| Formula | System | Theory | Remark | min. recoil energy required for ejection [eV] | Recoil-threshold to frozen-atom-removal energy ratio |
|---|---|---|---|---|---|
| hydroxylated monoclinic HfO₂(001) with 7.6 bridging OH per nm² | recoil ejection of O from the surface, O atom 0.78 Å below the topmost atom, with 2 O-Hf bonds to the surface, recoil along the outward surface normal, 1.06 nm² cell, 0 K | r²SCAN molecular dynamics | not checked against measurements | 11.2 | 1.15 |